DFT results

With HSE06 hybrid DFT, we obtain for the Al-Ta pair (Al<sub>Hf</sub>–Ta<sub>Hf</sub>) in HfO<sub>2</sub> (space group Pca2<sub>1</sub>) a total magnetisation (charge state +2) of 2 μB, a total magnetisation (charge state +1) of 1 μB, a total magnetisation (charge state 0) of 0 μB, a total magnetisation (charge state -1) of 1 μB and a total magnetisation (charge state -2) of 2 μB.